DD-r²SCAN predicts that As on Ge's site next to C on Ge's site in diamond-cubic Ge (space group Fd-3m) (net spin 1 μB at charge 0 and 0 μB at charge -1) (remark: the pair isn't bound at some charges; such values missed their lab check) has a vertical photoionisation energy for electron release from charge state -1 of 0.26 eV, a vertical emission energy for radiative hole capture at charge state -1 of 0.44 eV and an E_opt (vertical), hole photoionization to the valence band from charge 0 of 0.68 eV.

PW6B95-D3(BJ)//ωB97X-D3(BJ) predicts that the protonolysis reaction SiCl₃F(g) + HCl(g) → SiCl₄(g) + HF(g) (remark: the same calculation in ωB97M-V missed its lab check on activation energies) has an enthalpy of the singlet transition state relative to the separated reactants at 298 K of 169.3 kJ/mol.

RPBE//rev-vdW-DF2 gives CH3 adsorbed on Al-terminated RuAl(100) precovered with 1.9 chd per nm² (1.61 nm² cell, chd: 1,3-cyclohexadiene) (remark: the same calculation in rev-vdW-DF2 missed its lab check on clean surfaces; the clean surface's cell may differ in width) a change in adsorbate binding energy from the clean surface (positive = weakened, negative = strengthened) of 0.06 eV.

RPBE on r²SCAN geometries gives amorphous MoN with one Mo atom replaced by Pt (mean over sites) (remark: not checked against measurements; a learned potential made the glass; only 1 site gave a value; sites were chosen for an easy hop of the host's atom) a binding energy of the solute–V_Mo pair at neighbouring sites (positive = bound) of 0.93 eV and a vacancy-mechanism activation energy referenced to Mo self-diffusion, ΔE_m − E_b with E_b positive for attraction of -1.81 eV.

r²SCAN on HSE06 geometries predicts that Cu on the La site in hexagonal La₂O₃ (space group P-3m1) (charge -1, spin 1/2, about Cs symmetry, nucleus: Cu with 4 O at 1.93 to 2.12 Å and 2 La at 3.20 Å, part of the defect and with the most spin) (remark: transition-metal guests' couplings missed their lab check; much of the isotropic part may be the PAW potential's error; the orbital term is left out, and may be large) has an isotropic hyperfine coupling constant a_iso for ⁶³Cu of -279 MHz.

one-shot HSE06 on r²SCAN+rVV10 orbitals and geometries gives a slab model of the orthorhombic Pca21 ZrO₂ (010) surface (free-standing, 6 cation layers) (polar axis c, 2×1 cell, bare, doped with 1 Ge for Zr per 54 Å² cell, dopants in the outermost cation layer) (remark: the same calculation in r2SCAN+rVV10 missed its lab check) a segregation energy per Ge atom from the film center, negative if favored of -0.655 eV per Ge.

PBE0-D3(BJ)/SMD//B3LYP-D4 gives aqueous Si–N cleavage in a silicon nitride cluster model (ring SiF₂NH(SiH₂NH)₃, site SiF₂-NH, etchant HF) (3 further explicit waters, etchant at 1 mol/L, associative path) (remark: this method missed its lab check) a reactant-complex free energy at 25 °C, referenced to the free reactants of 23.0 kJ/mol, a G(TS1) − G(separated reactants) for Si–F bond formation with H transfer at 25 °C of 36.2 kJ/mol, a free-energy difference at 25 °C (first intermediate, an adduct, minus separated reactants) of 2.9 kJ/mol, a Gibbs free energy change from the isolated reactants to the second transition state (hydrogen transfer) at 25 °C of 11.6 kJ/mol, a ΔG(separated reactants → adduct Int2) at 25 °C of -7.9 kJ/mol and a relative Gibbs energy of the third transition state (Si-O bond formation, 25 °C, separated reactants = 0) of 26.1 kJ/mol.

binary-encounter-Bethe (BEB) theory on G0W0 levels//ωB97X-D3(BJ) predicts that gaseous Si(tBu)F3 (name: (tert-butyl)trifluorosilane) (remark: not checked against measurements) has a total ionisation cross section σ_ion for 12 eV electrons of 0.0636 Å², a total ionisation cross section σ_ion for 15 eV electrons of 0.879 Å², a total ionisation cross section σ_ion for 20 eV electrons of 3.90 Å², a total ionisation cross section σ_ion for 30 eV electrons of 9.39 Å², a total ionisation cross section σ_ion for 50 eV electrons of 14.5 Å² and a total ionisation cross section σ_ion for 70 eV electrons of 16.1 Å².

TASK gives C on Si's site near the interface of nitrided SiO2 on the polar faces of 4H-SiC (0.9 Å into the amorphous SiO2 from interface 2, the C face, (000-1), of 4H-SiC against nitrided SiO2, at a site bonded to 1 C + 3 O) (remark: one site in one model; includes a wider rearrangement of the stack; its depth differs with its charge; the same calculation in HSE06 missed its lab check) a Hubbard U of the defect level, U_eff, with q = 0 as the middle charge state of 5.94 eV and a Hubbard U of the defect level, U_eff, with q = -1 as the middle charge state of -3.04 eV.

RPBE on rescaled rev-vdW-DF2 geometries gives hydrogen substituting for a single rhodium atom 0.8 Å beneath the silicon-terminated (011) surface of RhSi in the MnP structure (axes b < a < c, H sits at the side of the vacancy, whose formation is included) (remark: the same calculation in rev-vdW-DF2 missed its lab check on pure metals; metastable, as the impurity lies lower away from the site) an E_subst(H_Rh) relative to ½ H₂(g) and Rh(s) of 2.35 eV and an E_segr from a like site at 3.3 Å depth to this site (negative if exothermic) of -0.48 eV.

PBEsol on r²SCAN geometries gives an extra Mo atom in amorphous Ta50C25N25 (relaxed from the largest voids, mean over sites) (remark: the same calculation in r2SCAN missed its lab check; a learned potential made the glass; an estimate, as the glass settled further at some sites; the glass settled further at some sites; single hops understate the barrier to diffusion) a saddle-point solution energy of the lowest-barrier hop vs. bulk Mo of 2.25 eV.

DFT-r2SCAN predicts that the 15 O atoms (those within 4 Å of the defect) at an O vacancy holding one H (charge -1; as H on metal; the missing O was bonded to 3 In and 1 Zn; nearest metals In at 1.6 Å, In at 2.0 Å, Zn at 2.1 Å, In at 2.7 Å and In at 3.4 Å) in a-InGaZnO (In:Ga:Zn = 5:1:3) (remark: not checked against measurements; a learned potential made the glass; it may ionize in a larger cell; metals trap two of the electrons, and in HSE06 such forms are almost never as stable as charge +1; without the cell's charged background, about 0.2 eV higher per unit of positive charge) has an average initial-state O 1s core-level binding energy shift relative to the same atoms in the defect-free structure of -0.06 eV.